First-principles data

FeSb2O6 (P-31m), P-31m atomic arrangement with 67% mixed pairs
functional: PBEsol+DMFT
theoretical bandgap: 1.07 eV

AlLu3O6 (R3), at p = 9 GPa
functional: DFT (PBEsol)
theoretical bandgap: 4.23 eV

InSrBa2O (P4/mmm)
functional: HSEsol
theoretical bandgap: 0.00 eV

InCo6Sb (P4/mmm)
functional: hybrid DFT (HSE06)
theoretical bandgap: 0.00 eV